barium gold antimonide (BaAu4Sb2) (R-3m) | PET-MAD-S 1.6 (machine-learned potential) | elastic modulus C11 88.14 GPa | elastic modulus C12 79.29 GPa | elastic modulus C13 41.70 GPa | elastic modulus C33 75.33 GPa | elastic modulus C44 -5.90 GPa
SiSb4Se7 (P-3m1), on the lattice of SiSb4Te7 | r2SCAN+rVV10 | elastic modulus C11 50.98 GPa | elastic modulus C12 5.97 GPa | elastic modulus C13 -5.49 GPa | elastic modulus C33 -7.81 GPa | elastic modulus C44 2.47 GPa
CuAu2In2 intermetallic (P-3m1) | PET-OMat-S (machine-learned potential) | elastic modulus C11 91.97 GPa | elastic modulus C12 76.37 GPa | elastic modulus C13 50.94 GPa | elastic modulus C33 121.3 GPa | elastic modulus C44 20.09 GPa
Ti6Y2N (P-3m1) | DFT-HSE06 | elastic modulus C11 50.42 GPa | elastic modulus C12 141.7 GPa | elastic modulus C13 48.97 GPa | elastic modulus C33 194.5 GPa | elastic modulus C44 62.28 GPa
titanium molybdenum carbide (Ti2Mo2C3) (R3m) | MACE-MPA-0 (machine-learned potential) | elastic modulus C11 447.5 GPa | elastic modulus C12 178.4 GPa | elastic modulus C13 139.5 GPa | elastic modulus C33 356.5 GPa | elastic modulus C44 -6.46 GPa
TiRhPdGa intermetallic (F-43m), on the lattice of MnRhPdGa | PET-OMat-S (machine-learned potential) | elastic modulus C11 160.4 GPa | elastic modulus C12 221.7 GPa | elastic modulus C44 77.79 GPa
Ga3Sn2 intermetallic (R-3m) | MACE-MPA-0 (machine-learned potential) | elastic modulus C11 54.80 GPa | elastic modulus C12 31.99 GPa | elastic modulus C13 39.93 GPa | elastic modulus C33 45.06 GPa | elastic modulus C44 19.53 GPa
lanthanum nitride (LaN2) (Fm-3m) | HSEsol (remark: doubtful: the cell is unstable against strain in DFT) | elastic modulus C11 -174.7 GPa | elastic modulus C12 255.8 GPa | elastic modulus C44 39.82 GPa
RbNaMnH6 (F-43m) | DFT-PBEsol (remark: doubtful: the cell is unstable against strain in DFT) | elastic modulus C11 29.43 GPa | elastic modulus C12 10.47 GPa | elastic modulus C44 -6.32 GPa
CdZrN2 (P3m1), on the lattice of ZnZrN2 | PET-MAD-S 1.6 (machine-learned potential) | elastic modulus C11 426.0 GPa | elastic modulus C12 186.7 GPa | elastic modulus C13 219.1 GPa | elastic modulus C33 457.1 GPa | elastic modulus C44 -96.78 GPa
Co3Pt5 intermetallic (P4/mmm) | DFT-PBEsol | elastic modulus C11 480.4 GPa | elastic modulus C12 123.0 GPa | elastic modulus C13 197.6 GPa | elastic modulus C33 359.1 GPa | elastic modulus C44 133.0 GPa | VRH Poisson's ratio 0.303
MgAg5Al4 intermetallic (P4/mmm) | SevenNet-0 (machine-learned potential) | elastic modulus C11 60.60 GPa | elastic modulus C12 84.21 GPa | elastic modulus C13 71.70 GPa | elastic modulus C33 111.2 GPa | elastic modulus C44 10.87 GPa